At the rev-vdW-DF2 level, CH₃N(CH₂)NH₂ adsorbed on the Mo (110) facet shows a net Bader charge on the adsorbate of -0.44 e, a work function change on adsorption (one adsorbate per 1.12 nm²) of -1.22 eV and a highest harmonic wavenumber of the adsorbate of 3326 cm-1.
At the r²SCAN+rVV10 level, TiI₄-adsorbed α-quartz SiO₂ (0001) surface, 9.7 geminal silanol groups/nm² (coverage 0.70 per nm², intact) shows a net Bader charge on the adsorbate of 0.07 e and a vacuum level shift on adsorption of 0.22 eV.
At the rev-vdW-DF2 level, cyclo[CH(SiI₂)CHCHCHCH] on the Si termination of PtSi(011) (axis setting b < a < c) shows a net Bader charge on the adsorbate of -0.80 e, a work function change on adsorption (one adsorbate per 1.58 nm²) of -0.42 eV and a highest harmonic wavenumber of the adsorbate of 3102 cm-1.
At the r²SCAN+rVV10 level, hexafluoroacetylacetone (enol) adsorbed on bare α-Al2O3(0001) (coverage 0.73 per nm², intact) (remark: at best metastable, as a reacted form is lower in r2SCAN+rVV10; a bond of the surface opens) shows a net Bader charge on the adsorbate of -0.44 e and a vacuum level shift on adsorption of -0.01 eV.
According to r²SCAN+rVV10, atomic Cl adsorbed on Si(111), with one Cl on each top Si atom (coverage 0.87 per nm²) (remark: a bond of the surface opens) has a net Bader charge on the adsorbate of -0.74 e, a vacuum level shift on adsorption of -0.04 eV and a magnitude of the adsorbate's Hirshfeld spin moment of 0.10 μB.
At the rev-vdW-DF2 level, Ir(CO)₃ adsorbed on the Ir (211) facet shows a net Bader charge on the adsorbate of -0.23 e, a work function change on adsorption (one adsorbate per 1.09 nm²) of 0.56 eV and a highest harmonic wavenumber of the adsorbate of 2008 cm-1.
At the r²SCAN+rVV10 level, SiH3(NMe2) adsorbed on fluorinated monoclinic HfO2(001), with 7.6 bridging F per nm² (coverage 0.95 per nm², intact) (remark: one of several forms of this termination; the surface is metastable, as it has a lower form; at best metastable, as a reacted form is lower in r2SCAN+rVV10) shows a net Bader charge on the adsorbate of 0.12 e and a vacuum level shift on adsorption of -0.62 eV.
According to r²SCAN+rVV10, O3 adsorbed on amorphous InGaZnO4 with 6.9 OH per nm² (coverage 0.86 per nm², intact) (remark: one small patch, and a learned potential made the glass; the surface is metastable, as it has a lower form; a bond of the surface opens) has a net Bader charge on the adsorbate of -0.71 e and a vacuum level shift on adsorption of 0.54 eV.
According to rev-vdW-DF2, MoO₂Cl₂_ad on the Si termination of tetragonal MoSi₂(112) already bearing Cl adatoms at an areal density of 8.1 nm⁻² (1.24 nm² cell) (remark: the surface itself rearranges; the layer rearranges into a higher form than its reference, and a lower one may exist; it may split as it lands; the layer has a lower arrangement that the search missed; may include a further rebuilding of the surface) has a net Bader charge on the adsorbate of -2.79 e, a work function change on adsorption of -0.04 eV and a highest harmonic wavenumber of the adsorbate of 725 cm-1.
According to rev-vdW-DF2, cyclo-CCCHCHCH adsorbed on the Al/Rh-terminated RhAl(110) surface has a net Bader charge on the adsorbate of -1.46 e, a work function change on adsorption (one adsorbate per 1.01 nm²) of -0.23 eV and a highest harmonic wavenumber of the adsorbate of 3135 cm-1.
According to rev-vdW-DF2, NH2NH adsorbed on Ru(0001) precovered with 9.8 O per nm² (1.02 nm² cell) has a net Bader charge on the adsorbate of -0.12 e, a work function change on adsorption of -1.13 eV and a highest harmonic wavenumber of the adsorbate of 3359 cm-1.
At the r²SCAN+rVV10 level, atomic O adsorbed on diamond(111), with one H on each top C atom (coverage 1.14 per nm²) (remark: the gap nearly closes, so it's sensitive to the cell and method; at best metastable, as a reacted form is lower in r2SCAN+rVV10) shows a net Bader charge on the adsorbate of -0.35 e, a vacuum level shift on adsorption of 1.15 eV and a magnitude of the adsorbate's Hirshfeld spin moment of 1.57 μB.
According to rev-vdW-DF2, H adatom on Rh(111) already carrying 6.0 CH₃ species/nm² (1.01 nm² cell) (remark: the search may have missed a lower arrangement of the layer) has a net Bader charge on the adsorbate of -0.18 e, a work function change on adsorption of 0.19 eV and a highest harmonic wavenumber of the adsorbate of 1093 cm-1.
According to rev-vdW-DF2, adsorbed CHC on Si-terminated TaSi₂(101̄2) has a net Bader charge on the adsorbate of -2.35 e, a work function change on adsorption (one adsorbate per 1.53 nm²) of -0.08 eV and a highest harmonic wavenumber of the adsorbate of 2995 cm-1.
According to r²SCAN+rVV10, EtSH adsorbed on β-Si3N4(0001) with 6.0 OH and 6.0 NH per nm² (coverage 0.67 per nm², intact) (remark: the surface is metastable, as it has a lower form) has a net Bader charge on the adsorbate of 0.04 e and a vacuum level shift on adsorption of -0.18 eV.
At the rev-vdW-DF2 level, CH2CH adsorbed on N-terminated ε-TaN(10-11) shows a net Bader charge on the adsorbate of -1.20 e, a work function change on adsorption (one adsorbate per 1.12 nm²) of -0.14 eV and a highest harmonic wavenumber of the adsorbate of 2961 cm-1.